LAK on r2SCAN geometries run on ZnO (P63mc) with H on 1.39% of the O sites (5.9×10²⁰ cm⁻³), periodic array of neutral dopants, at the undoped r2SCAN lattice, no spin-orbit coupling (remark: not checked against measurements) finished: Ω_cell × rms electron–dopant matrix element M_kk′ for k and k′ 0.40 Å⁻¹ apart at 0.54 eV from the band edge = 120 eV Å³
HSE06 ΔSCF on r2SCAN+rVV10 geometries run on p(2×2) asymmetric-dimer reconstruction of clean Ge(100), C atom (in CH3In; bonded to 3 H and In) of the adsorbed product of the step InMe2* → InMe* + Me* (earlier: InMe3 dissociates at its bond to Me), θ = 0.78 nm⁻² (remark: its lab check passed, but had no case like this; the product may have lower forms) finished: C 1s binding energy (referenced to the vacuum level of the adsorbate-free surface, calibrated to one measured line) = 288.24 eV
ωB97X-D3(BJ) run on the gas-phase protolysis Ni(acac)2 + HN(CH3)2 → Ni(N(CH3)2)(acac) + Hacac, Hacac: acetylacetone (enol), acac: acetylacetonate finished: d(H–N) of the reacting bond in the second reactant = 1.01 Å, Mayer bond order in reactant 2 of the H–N bond involved in the reaction = 0.98
HSE06 hybrid DFT run on MgO (magnesia), Ti_Mg-Na_Mg pair, ground-state configuration in each charge state (remark: the supercell may bias an open shell's anisotropy; not checked against measurements) finished: minimum dE_f/dε over defect orientations for biaxial tensile strain in the (001) plane, charge state 0 = -104 meV/%, biaxial strain coefficient of the defect formation energy ((001) plane, tensile positive), highest value over all orientations, charge state 0 = -68 meV/%, strain derivative of the defect formation energy for uniaxial stress along [110] (tensile strain positive), charge state 0, minimum over defect orientations = -49 meV/%, dE_f/dε for uniaxial stress ∥ [110] (ε > 0 in tension, q = 0, max. over orientations) = -31 meV/%
transition-state theory on r2SCAN+rVV10 run on hydroxylated bixbyite In2O3(111), with 3.4 bridging OH per nm², reaction O-SnMe3* + H2O → O-SnMe2(OH)* + CH4 (co-reactant's ligand exchange; following O-H* + SnMe4 → O-SnMe3* + CH4; the grafted Sn is bonded to one O of the surface), 1.78 nm² cell (remark: this method missed its lab check on barriers; a higher saddle may lie on the way; the barrier may be largely the molecule's release from another site) finished: log10 of the rate in s⁻¹ per unoccupied site for gas-phase reactant at 1 Torr crossing the barrier at 200 °C = -4.3, log10 of the rate in s⁻¹ per unoccupied site for gas-phase reactant at 1 Torr crossing the barrier at 300 °C = -3.4, log10 of the rate in s⁻¹ per unoccupied site for gas-phase reactant at 1 Torr crossing the barrier at 400 °C = -2.8, log10 k (s⁻¹) for barrier crossing from the adsorbed state, 100 °C = -8.4, log10 k (s⁻¹) for barrier crossing from the adsorbed state, 200 °C = -4.1, log10 k (s⁻¹) for barrier crossing from the adsorbed state, 300 °C = -1.3
r2SCAN+rVV10 run on otherwise H-terminated Si(111), band of the Si-Cl stretch of Cl bonded to Si (2 modes per cell) at the reacting site after the step SiH2Cl2(g) → SiH2Cl* + Cl* (at two neighbouring top atoms (bare Si and bare Si)), A_cell = 1.2 nm² (remark: not checked against measurements; the product may have lower forms) finished: absolute IR intensity A per cell (E-field perpendicular to the surface) = 29 km/mol
r2SCAN+rVV10 run on adsorbate-free Ru(0001), loss peak (mostly the rock of CH3 bonded to N) in the infrared difference spectrum (after less before, reacting groups only, field normal to the surface, 20 cm-1 line width) of the step NMe2* → NMe* + CH3* (earlier: NMe2 is adsorbed alone), A_cell = 1.0 nm² (remark: not checked against measurements; the product may have lower forms) finished: loss of infrared intensity per cell, expressed as that of a single line of equal height = 3.3 km/mol
r2SCAN+rVV10 run on ZnF₂(110) facet, reaction Zn(dmae)* + F* + Hdmae(g) → Zn(dmae)2* + HF(g) (dmae = 2-dimethylaminoethoxide) at a top Zn atom (originally bonded to 5 F), A = 1.65 nm² per surface cell (remark: not checked against measurements; a state may be metastable) finished: reaction energy of the ligand's uptake = -0.65 eV
LAK on r2SCAN geometries run on amorphous ternary oxide containing gallium and zinc in a mole ratio of 5 to 1, Ga atom (neighbours O at 1.92, 1.96 and 1.99 Å; H at 1.61 and 1.87 Å; nearest metal Ga at 3.02 Å; 1.61 Å from the defect) at an O vacancy holding two H (charge 0; as two H on metals; the missing O was bonded to 2 Ga and 1 Zn; nearest metals Ga at 1.7 Å, Ga at 1.9 Å, Zn at 2.0 Å, Ga at 3.0 Å and Ga at 3.2 Å) (remark: such values missed their lab check; a learned potential made the glass) finished: quadrupole interaction constant C_Q of the ⁷¹Ga nucleus = -27.4 MHz, asymmetry η_Q of the quadrupole coupling tensor = 0.80
r2SCAN + dilute-defect thermodynamics run on WSi₂ (tungsten disilicide) [I4/mmm, no. 139], W excess of 0.2 at.% (remark: this method missed its lab check on diffusion in compounds; uses lower magnetic states in which it wasn't relaxed; may not be converged with the cell's size) finished: effective activation energy for diffusion in the basal plane via the W antisite-vacancy pair at 300 °C (formation + migration) = 1.24 eV
r2SCAN meta-GGA run on additional nickel atom in an amorphous SiBCN matrix containing 8% hydrogen, defect charge 0, ensemble average over cells (remark: not checked against measurements; the glass is a bond-switching model; the guest binds to a flaw of the glass in some cells; a lower path may be missing) finished: energy barrier to migrate 10 Å from the most stable site = 2.80 eV
r2SCAN-D4//ωB97X-D3(BJ) run on pre-reaction complex of the gas-phase ligand exchange CuI + SiH₂Cl₂ → CuH + SiHCl₂I, calculated as a singlet (remark: not checked against measurements) finished: ΔH_298 with respect to the isolated reactants = -95.5 kJ/mol
r2SCAN with a full core hole run on amorphous InGaZnO4 of low density (5.24 g/cm³), O atom (of those within 4 Å) whose 1s level changes most at an O vacancy (charge 0) (remark: such values missed their lab check; a learned potential made the glass; some sites aren't minima in HSE06; some sites include a lasting rearrangement of the glass) finished: mean O K-edge absorption centroid energy of the 4 O atoms bonded to 1 Ga and 2 Zn (window 528–548 eV, broadening 1 eV, energy scale calibrated to the measured peak of ZnO) = 538.67 eV, mean O K-edge absorption centroid energy of the 3 O atoms bonded to 1 Ga and 3 Zn (window 528–548 eV, broadening 1 eV, energy scale calibrated to the measured peak of ZnO) = 538.78 eV, mean O K-edge absorption centroid energy of the 5 O atoms bonded to 1 In and 2 Ga (window 528–548 eV, broadening 1 eV, energy scale calibrated to the measured peak of ZnO) = 538.61 eV, centre of gravity of the oxygen K-edge absorption spectrum over 528–548 eV, with 1 eV broadening and calibration to the measured peak of ZnO, averaged across the 8 sites with 1 In, 1 Ga and 1 Zn as bonded neighbours = 538.56 eV, O K-edge onset shift relative to the same atom without the defect, averaged over 33 sites = -0.21 eV, shift of the O K-edge absorption threshold with respect to the same atom in the absence of the defect, minimum across 33 sites = -0.71 eV
rev-vdW-DF2//r2SCAN+rVV10 run on amorphous SiO2 with 4.1 OH per nm², etch step (*O)SiF3 + HF(g) + NH3(g) → *OH + NH3(g) + SiF4(g) (HF breaking the last Si-O back bond, with NH3 as the proton's relay; once the site has reacted with 2 HF), at a site where one Si atom starts bonded to F at 1.57, F at 1.57, F at 1.57, O at 1.59 Å, 1.45 nm² cell (remark: r2SCAN+rVV10 missed its lab check on barriers; a higher saddle may lie on the way; a lower path may exist; a structure isn't fully relaxed; one patch of a glass that a learned potential made; one site of one small amorphous model; the saddle covers only a later part of the step; the saddle may be that of another motion; the surface is metastable, as it has a lower form) finished: transition-state energy relative to the separated reactants = -0.75 eV
harmonic transition-state theory on optB88-vdW//rev-vdW-DF2 run on reaction Rh(EtCp)(cod)* + H* → Rh(cod)* + EtCpH* on Rh(100), EtCpH: 1-ethylcyclopentadiene, cod: 1,5-cyclooctadiene (remark: the same calculation in rev-vdW-DF2 missed its lab check on barriers; an adsorbed state has a lower form, perhaps behind a barrier; the program warned about an electronic state; only an estimate, as no saddle converged) finished: log10 of the forward rate constant in s⁻¹ at 200 °C, per site at unit coverages = 3.5, log10 of the forward rate constant in s⁻¹ at 300 °C, per site at unit coverages = 5.0, log10 of the forward rate constant in s⁻¹ at 400 °C, per site at unit coverages = 6.1
RPBE-D3//r2SCAN+rVV10 run on Ta(NMe2)5 adsorbed on bare hexagonal La2O3(0001), molecular adsorption, coverage 0.83 nm⁻² (remark: not checked against measurements) finished: adsorption energy E_ads (negative = exothermic) = -0.74 eV
rev-vdW-DF2 run on reaction Hf(NH2)CpCl* → HfCp(NH)Cl* + H* on Hf/N-terminated HfN(100) (remark: this method missed its lab check; the barrier may be too low, as DFT didn't follow the whole path) finished: forward activation barrier from the adsorbed reactant = 0.98 eV
LC-ωPBE-D3(BJ)/SMD//B3LYP-D4 run on aqueous Sc-O scission with HCl as the etching species (Sc(OH)₂(H₂O)-OSc(OH)₂(H₂O) cluster for Sc₂O₃), 3 additional explicit water molecules, 1 M preassociated etchant, incoming ligand binds to the metal first (remark: this method missed its lab check; includes the metal's uptake of water; the metal may hold too few waters; forms with a further bridge, which can be much lower, were left out) finished: free energy of the pre-reaction complex with respect to the isolated reactants at 25 °C = -116.3 kJ/mol, ΔG(INT) relative to isolated reactants (bond unbroken, new metal-bound group other than H₂O, T = 25 °C) = -126.3 kJ/mol, Gibbs energy at 25 °C of the second transition state, where the scandium–oxygen bond breaks, referenced to infinitely separated reactants = -82.8 kJ/mol, Gibbs free energy of the product complex relative to the separated reactants at 25 °C = -93.9 kJ/mol
LAK on r2SCAN geometries run on a-In–Ga–Zn–O with cation ratio In:Ga:Zn = 1:1:2, In atom (bonded to 5 O; 2.83 Å from the defect) at interstitial H (charge +1; as a hydroxyl; nearest metals Ga at 2.5 Å, Zn at 2.6 Å, Ga at 2.7 Å, In at 2.7 Å and In at 2.8 Å) (remark: such values missed their lab check, which had only other elements; a learned potential made the glass; includes a lasting rearrangement of the glass) finished: ¹¹⁵In quadrupolar coupling constant C_Q = 219 MHz
GGA-PBEsol run on (0001) face of beta-Si₃N₄ carrying 6.0 OH sites and 6.0 NH sites per nm², band of the antisymmetric Si-N stretch of NH bonded to two Si (mixed with the Si-O stretch of OH bonded to Si; bend of OH bonded to Si; 11 modes per cell), A_cell = 1.5 nm² (remark: not checked against measurements; rough, from few k-points) finished: infrared band strength per cell, summed over the two in-plane axes = 3200 km/mol
r2SCAN+rVV10 run on initially clean VN(100) with 1.5 nm⁻² of N replaced, each by 3 Cl, A = 0.67 nm² per surface cell (remark: from a provisional projection; its electronic state is in doubt) finished: mean ICOHP in the starting surface of the vanadium–nitrogen back bonds that remain intact, surface V subsequently bonded to 1 added Cl = -3.49 eV, avg. ICOHP (V–N back bonds, intact), after modification, surface V bound to 1 added Cl = -3.21 eV
r2SCAN with HSE06 band edges run on MgZn7Se8 [F-43m], interstitial Al, an ordered alloy, with the pure elements as reservoirs (remark: a lower state may be missing; the guest may have taken a host atom's site; an unsure finite-size correction; not checked against measurements) finished: defect formation energy E^f for a mid-gap Fermi level = 1.49 eV, q minimizing the formation energy E_f(q) at E_F = E_g/2 above the VBM = 3 e
rev-vdW-DF2//r2SCAN+rVV10 run on initially clean ZrN(100) with 7.2 nm⁻² of N replaced, each by 2 O, removal of one surface atom as ZrO2(g), A = 0.84 nm² per surface cell (remark: not checked against measurements; a rebuilt layer, which a real surface needn't reach; an upper bound) finished: removal energy at the easiest site found, with any ligands taken from the surface = 7.77 eV
BEEF-vdW on rev-vdW-DF2 geometries run on bare Mo(110) substrate, ordered monolayer of the thiol C6H6S (R-SH → RS* + ½ H2, R = phenyl) (remark: not checked against measurements; a small difference, which magnifies errors; at one density or more, a ring has leant over, and binds through its carbons) finished: reaction energy per additional molecule as coverage goes from 3.58 to 4.09 nm⁻² (negative if favourable) = -0.6 eV, reaction energy per additional molecule as coverage goes from 4.09 to 4.77 nm⁻² (negative if favourable) = -3.8 eV